First-principles data

the reactant complex of the gas-phase protolysis TaH2(CH3O)Cp2 + CH3OH → TaH(CH3O)2Cp2 + H2, singlet | ωB97X-D3(BJ) | H-H distance (bond that the reaction forms): 3.95 Å | H-H Mayer bond order (bond that the reaction forms): 0.00
slab model of the orthorhombic Pca21 ZrO2 (010) surface (free-standing, 6 cation layers), polar axis c, with 2 × (O replaced by 2 F) on each face per 27 Å² cell | PBEsol on r²SCAN+rVV10 geometries (remark: not checked against measurements; the bare film is only metastable; it may have no barrier to the lower form; only metastable) | energy change from the bare film (per O replaced by 2 F, taking up HF and giving off H2O, negative if favorable): -2.216 eV
gaseous AlC4H13N2 in the saturated vapor over solid Al2(C2H7N2)2(Me)4 (C2H7N2 has SMILES CN(C)[NH-]), molecular crystal, space group P-1, 1 formula unit per primitive cell, hypothetical packing copied from the Ga analogue | rev-vdW-DF2 (remark: this method missed its lab check on differences between like compounds; melting and decomposition are ignored; this method overstates metal-organics' vapor pressures, on average over tenfold; a very soft mode may overstate the entropy and pressure; this functional's sublimation energies depend on the pseudopotentials) | mole fraction (at the temperature where the vapor pressure is 1 Torr): 4.3e-09
gas-phase abstraction Ir(cod)Cp + CH3 → Ir(cyclo[CH2CH2CHCHCH2CHCHCH])Cp + CH4, cod: 1,5-cyclooctadiene | PW6B95-D3(BJ)//ωB97X-D3(BJ) (remark: the same calculation in ωB97M-V missed its lab check on transition metals' reaction enthalpies) | reaction enthalpy at 298 K: -64.0 kJ/mol
wurtzite zinc oxide (No. 186), Pt substituting for Zn, charge -1, spin 1/2, about Cs symmetry, nucleus: Pt with 3 O at 2.04 to 2.29 Å and 2 Zn at 2.67 to 2.68 Å, part of the defect and with the most spin | hybrid DFT (HSE06) (remark: transition-metal guests' couplings missed their lab check; the orbital term is left out, and may be large) | axial ¹⁹⁵Pt hyperfine coupling b (A∥ = a + 2b): -188 MHz
gaseous IrBr(CO), name: bromo(carbonyl)iridium | binary-encounter-Bethe (BEB) theory on G0W0 levels//ωB97X-D3(BJ) (remark: not checked against measurements) | peak total electron-impact ionization cross section: 13.7 Å² | electron energy at the peak of the ionization cross section: 71 eV
adsorbate-free Cu (100) facet, P atom (bonded to 3 H, and to Cu of the surface) of intact adsorbed PH3, coverage 0.99 per nm² | RPBE ΔSCF on r²SCAN+rVV10 geometries (remark: its lab check passed, but had no case like this) | core-level P 2p3/2 binding energy (from the Fermi level, calibrated to one measured line): 131.05 eV
wz-CdSe (P6_3mc) with In substituting on 6.25% of the Cd sites, 1.1×10²¹ cm⁻³, periodic array of neutral dopants, at the undoped r2SCAN+rVV10 lattice, no spin-orbit coupling | HSE06 on r²SCAN geometries (remark: not checked against measurements; the Fermi level is uncertain) | Fermi level above the conduction band edge: 1.438 eV
Ga vacancy near the interface between HfO2 and GaN(0001), 6.1 Å into the GaN from interface 1, the Ga face, (0001), of GaN against HfO2, at a site bonded to 4 N | DFT (r2SCAN) (remark: one site in one model; not converged with the cell's size; an unsure charge correction; the same calculation in HSE06 missed its lab check) | transition level above valence band of GaN (-1/-2): 1.13 eV | transition level above valence band of GaN (-2/-3): 1.17 eV
Rh (Fm-3m), step along [001] on the (110) surface, unreconstructed, one layer high, from the vicinal (210) surface with terraces 4.0 Å wide, for the Rh atom with 6 neighbours within 3.20 Å | DFT-PBEsol | outward displacement from the bulk site (normal to the vicinal surface): -0.14 Å | mean change in its bond lengths from the bulk: -2.5 % | centre of its occupied d states (relative to the Fermi level): -2.16 eV
amorphous Ga-Zn oxide (Ga:Zn = 1:1), Ga atom (bonded to 4 O; to 5 O without the defect; 2.31 Å from the defect) at an O vacancy with one H 2.2 Å away (charge -1; as H on metal; the missing O was bonded to 1 Ga and 3 Zn; the metals nearest to the vacant site are Zn at 1.5 Å, Zn at 1.9 Å, Zn at 2.1 Å, Ga at 2.3 Å and Ga at 3.4 Å) | DFT (r2SCAN) (remark: such values missed their lab check; a learned potential made the glass; the structure isn't a minimum in HSE06; metals trap two of the electrons) | quadrupole coupling C_Q of ⁷¹Ga: 29.8 MHz | field-gradient asymmetry η: 0.12
bare (10-10) surface of AlN, ordered monolayer of the amine C18H39N (R-NH2 → RNH2*, R = octadecyl), 3.24 molecules per nm², 1 per cell | BEEF-vdW on rev-vdW-DF2 geometries (remark: not checked against measurements; protons moved, so the layer isn't quite the equation's product) | reaction energy per molecule (from the uncoated surface and the gas, negative if favourable): -3.46 eV
α-alumina, N–Zr defect pair (N_O–Zr_Al), charge -1, spin 1/2, about C1 symmetry, nucleus: Al with 6 O at 1.80 to 2.02 Å, 3.21 Å from the atom with the most spin | DD-PBE0 on HSE06 geometries (remark: the isotropic part lacks core polarization) | isotropic ²⁷Al hyperfine coupling a: 8.79 MHz | axial ²⁷Al hyperfine coupling b (A∥ = a + 2b): -0.67 MHz
bare (-111) surface of monoclinic HfO2, N atom (in C4H13N2Si; bonded to 2 C and Si, and to Hf of the surface; one of 2 alike) of the adsorbed product of the step SiH(NMe2)3 → SiH(NMe2)2* + NMe2*, coverage 0.76 per nm² | PBEsol ΔSCF on r²SCAN+rVV10 geometries (remark: its lab check passed, but had no case like this; the product may have lower forms) | core-level N 1s binding energy (from the vacuum level of the adsorbate-free surface, calibrated to one measured line): 405.05 eV
homogeneous gas-phase conversion of NbBr5 to Nb(N(CH3)2)Br4 by ligand exchange with Al(N(CH3)2)3 releasing Al(N(CH3)2)2Br | r²SCAN-D4//ωB97X-D3(BJ) (remark: not checked against measurements) | transition-state enthalpy at 298 K (relative to the separated reactants, singlet path, step 2 of 2): -89.2 kJ/mol
Al(N(CH3)2)2(acac) adsorbed on Al-terminated NiAl(100), acac: acetylacetonate | rev-vdW-DF2 | zero-point energy change on adsorption: 0 eV | net Bader charge on the adsorbate: -2.09 e | work function change on adsorption (one adsorbate per 1.49 nm²): -0.53 eV | highest harmonic wavenumber of the adsorbate: 3055 cm-1
amorphous 3:2:1 indium-gallium-zinc oxide, O atom (neighbours In at 2.06 Å (which has 5 O), In at 2.07 Å (6 O), In at 2.13 Å (5 O)), defect-free, quenched sample 6, 1 eV broadening, energy scale calibrated to ZnO's measured peak | LAK with a full core hole on r²SCAN geometries (remark: not checked against measurements; a learned potential made the glass) | peak cross-section of the O K-edge absorption (1st of 3 peaks): 0.94 Mb | peak cross-section of the O K-edge absorption (2nd of 3 peaks): 0.63 Mb | peak cross-section of the O K-edge absorption (3rd of 3 peaks): 0.70 Mb
the reaction MoO2Cl2* → MoOCl2* + O* on Mo(321) precovered with 5.4 Al per nm², 1.11 nm² cell | harmonic transition-state theory on optB88-vdW//rev-vdW-DF2 (remark: the same calculation in rev-vdW-DF2 missed its lab check on clean surfaces' barriers; it may split as it lands; may be too fast, as any rise to the separated fragments isn't counted) | log10 of the forward rate constant in s⁻¹ (200 °C): 8.8 | log10 of the forward rate constant in s⁻¹ (300 °C): 9.6 | log10 of the forward rate constant in s⁻¹ (400 °C): 10.1
the reaction SiH3Cl* → SiH3* + Cl* on Ru/Si-terminated CsCl-type RuSi(110) precovered with 2.1 tmm per nm², 0.97 nm² cell, tmm: trimethylenemethane | harmonic transition-state theory on rev-vdW-DF2 (remark: this method missed its lab check on clean surfaces' barriers; it may split as it lands; the barrier may be too high, as the path starts above the reactants' lowest state; the path may rise further; only an estimate, as no saddle converged) | log10 of the forward rate constant in s⁻¹ (200 °C): 5.4 | log10 of the forward rate constant in s⁻¹ (300 °C): 6.7 | log10 of the forward rate constant in s⁻¹ (400 °C): 7.6
inward diffusive transport of P at the mixed Al–Sc termination of Al3Sc(111), 1.1 P atoms/nm², from its most stable site on the surface to that up to 2.15 Å deep | BEEF-vdW + harmonic transition-state theory on rescaled rev-vdW-DF2 geometries and vibrations (remark: not checked against measurements; the saddle leads to a state with a displaced host atom) | log10 of the rate constant in s⁻¹ (200 °C): -6.4 | log10 of the rate constant in s⁻¹ (300 °C): -3.0 | log10 of the rate constant in s⁻¹ (400 °C): -0.7
cubic yttrium oxide (No. 206), Ge–N defect pair (Ge_Y–N_O), charge 0, on the Y site with 6 O at 2.25 to 2.33 Å, atom: Y with 5 O at 2.17 to 2.41 Å and 1 N at 2.44 Å, 2.4 Å from the defect | DFT (r2SCAN) | Bader charge of Y (ground state): 2.18 e | change in the Bader charge of Y (from the perfect crystal): -0.02 e
amorphous 1:3:2 indium-gallium-zinc oxide, Zn atom (bonded to 4 O; 3.86 Å from the defect) at an O vacancy holding one H (charge +1; as H on metal; the missing O was bonded to 2 Ga and 2 Zn; nearest metals Zn at 1.7 Å, Ga at 1.9 Å, Ga at 2.3 Å, Zn at 2.4 Å and Ga at 3.4 Å) | DFT (r2SCAN) (remark: such values missed their lab check; a learned potential made the glass) | quadrupole coupling C_Q of ⁶⁷Zn: 36.6 MHz | field-gradient asymmetry η: 0.63
gaseous SnH3I, name: trihydridoiodotin | binary-encounter-Bethe (BEB) theory on G0W0 levels//ωB97X-D3(BJ) (remark: not checked against measurements) | electron energy at the peak of the ionization cross section: 53 eV
fluorinated (-111) facet of m-ZrO2 carrying 18.0 F per square nanometre, reaction Zr(OiPr)3* + F* → Zr vacancy + ZrF(OiPr)3(g) at a top Zr atom (originally bonded to 6 F; already out on the surface, 6.4 Å from its lattice site), in a rebuilt form of the surface, 1.33 nm² cell | HSE06-D3(BJ)//r²SCAN+rVV10 (remark: not checked against measurements; includes a rearrangement of the surface; the surface has many rebuilt forms, and lower ones may exist; the surface is metastable, as it has a lower form) | desorption energy of the etch product: 3.84 eV
clean anatase TiO2 (101) surface, reaction MeOH → OMe* + H* (dissociative adsorption), 1.16 nm² cell | r²SCAN+rVV10 (remark: charges from the smooth valence density) | total Bader charge of the atoms that came from the gas (at the transition state): 0.06 e | total Bader charge of the atoms that came from the gas (with the products adsorbed): 0.19 e
α-cristobalite SiO2(101) with 4.9 single silanols per nm², reaction O-H* + BCl3 + MeNH2 → O-BCl2* + MeNH2·HCl (first ligand exchange), 1.63 nm² cell | HSE06-D3(BJ)//r²SCAN+rVV10 with a CCSD(T) cluster correction (remark: r2SCAN+rVV10 missed its lab check on barriers; a barrierless path may exist; a higher saddle may lie on the way; the saddle covers only a later part of the step; the saddle covers only part of the step) | reverse barrier (from the adsorbed products): 0.14 eV
hydrogen-terminated germanium (111) with one Ge-H bond per top-layer atom, etch step (*Ge)3Ge(OH) + H2O(g) + NH3(g) → (*Ge)2Ge(OH)2 + *GeH + NH3(g) (H2O breaking the Ge-Ge back bond, with NH3 as the proton's relay), 1.25 nm² cell | HSE06-D3(BJ)//r²SCAN+rVV10 (remark: its k-points omit Γ, so the gap may be too wide) | lowest unoccupied level of the slab (after the step, with any gaseous product gone, relative to vacuum): -3.16 eV
MoH2Cp2 adsorbed on Si-terminated tetragonal MoSi2(112) precovered with 4.8 I per nm², 1.65 nm² cell | rev-vdW-DF2 (remark: this method missed its lab check on clean surfaces; the surface itself rearranges; the layer rearranges into a higher form than its reference, and a lower one may exist) | adsorption energy (negative if bound): -0.85 eV
amorphous In-Zn oxide (In:Zn = 1:1), In atom (bonded to 6 O; 3.30 Å from the defect) at an O vacancy holding two H (charge +2; as one H on metal and a hydroxyl; the missing O was bonded to 3 In; nearest metals In at 1.9 Å, In at 2.3 Å, In at 2.7 Å, Zn at 3.3 Å and Zn at 3.4 Å) | DFT (r2SCAN) (remark: such values missed their lab check, which had only other elements; a learned potential made the glass; includes a lasting rearrangement of the glass) | quadrupole coupling C_Q of ¹¹⁵In: 110 MHz | field-gradient asymmetry η: 0.81
Al(C2H5)3 adsorbed on Al-terminated RuAl(100) precovered with 2.5 Me-amd per nm², 1.61 nm² cell, Me-amd: N,N'-dimethylacetamidinate | rev-vdW-DF2 (remark: this method missed its lab check on clean surfaces) | adsorption energy (negative if bound): -0.98 eV
Co diffusion along the coincidence interface of Cu(111) with Ta-terminated trigonal Ta2N(0001), matched at 13:9 surface cells, rotated by 13.9°, Ta2N strained by -1.2% and -1.2% | DFT-PBEsol (remark: the same calculation in r2SCAN missed its lab check; an idealized interface) | activation energy including any defect formation (along [-101]): 1.74 eV | activation energy including any defect formation (along [1-21]): 1.74 eV | activation energy in the easiest direction minus the bulk's: -0.62 eV | activation energy in the easiest direction minus the bulk's, plus the segregation energy: -1.05 eV
hexagonal lanthanum oxide (No. 164), Mn substituting for La, charge +1, spin 3/2, about Cs symmetry, nucleus: Mn with 4 O at 1.76 to 1.83 Å, part of the defect and with the most spin | DD-PBE0 on HSE06 geometries (remark: this charge is never the stable one) | net spin on the atom (in its Voronoi cell): 2.778 electrons